Crystal; Space group; Theory; Result
CuFeAsO4; Pnma, orthorhombic; PBE+U; net magnetization 0.00 μB per atom
MgZnO2; C2/m, monoclinic; DFT-r2SCAN; static dielectric constant 15.5